DFT results

| Crystal | Space group | Functional | Result |
|---|---|---|---|
| Sb₄TeSe₃Br₄ | P3m1, #156 | PET-OMAD-S+D3(BJ) (machine-learned potential) | formation energy -0.50 eV per atom |
| HfZr₂C₂ | Immm, #71 | DFT-r2SCAN | volume 15.4 Å³ per atom |